Computed values

Compound, Space group, Case, Theory, Remark, Result, measured
rutile GeO2, P42/mnm, "vanadium-on-Ge substitution, 1 in 8", HSE06, -, computed widest gap in the density of states around EF 3.238 eV; computed gap between the highest occupied and lowest unoccupied levels 3.238 eV; total magnetization of the cell 1 μB; maximum site-projected spin moment 1.001 μB, "undoped GeO2 (rutile, P42/mnm): band gap = 4.68 eV"
NaLa2RuO6, P21/c, "Re-on-Ru substitution (ReRu), 1 in 4", SevenNet-l3i5 (machine-learned potential), not the ground state, ΔE_sub -2.51 eV, -
FeCoNi3, Cmcm, "(001) surface, 5.2 Å film", HSE06, doubtful: it includes the strain energy of another functional's geometry, surface energy 1.96 J m-2, -
RbK2Bi, Fm-3m, "neutral Rb vacancy (VRb), 32-atom cell, from the pure elements", r²SCAN, -, formation enthalpy 0.75 eV, -
MnFeCo4Ni8, Cm, -, PET-OMat-S (machine-learned potential), -, atomic volume 10.9 Å³ per atom, -
Ba3Sr5Mg, Imm2, -, rev-vdW-DF2, -, computed band-gap energy 0.00 eV, -
Y2Ir4RhB4, Fmmm, -, TPSS, "doubtful: the average over energy may be far from the value at the Fermi level itself, and can even change the other way", mean density of states in a window of roughly ±0.4 eV centred on EF 0.273 states/eV per atom, -
ZrIrPdAl, F-43m, -, r²SCAN, -, lattice parameter a 6.376 Å, -
Bi5SbSe2Te7, P1, "Br substituting for Se (next to 6 Bi), 1 in 4", PET-MAD-S 1.6+D3(BJ) (machine-learned potential), -, ΔE_sub -0.37 eV, -
Mg2Ag3In, Cmmm, "neutral H interstitial (H_{i}), 36-atom cell", HSE06, -, mean density of states in a window of roughly ±0.4 eV centred on EF 0.180 states/eV per atom, -
RbLiH2Br3Cl, P1, -, PET-MAD-S 1.6 (machine-learned potential), -, compression modulus 12 GPa, -
La2InGaO6, P21/c, -, BLYP, -, computed band-gap energy 3.27 eV, -
ordered Rb0.8K0.2I, I4/mmm, "(110) slab, 14.5 Å film", PBEsol, -, surface energy 0.09 J m-2, -
BaSr4Zn, P4/mmm, -, LDA, without LO-TO splitting, maximum zone-center phonon frequency (no LO-TO splitting) 128 1/cm, -
ordered In0.5GaAl0.5Se3, C2/c, "(110) slab, 8.4 Å film", HSE06, -, computed lowest direct bandgap 2.320 eV, -
CaIrP, I41md, "(110) slab, 11.7 Å film", vdW-DF2, doubtful: it includes the strain energy of another functional's geometry, surface energy 0.89 J m-2, -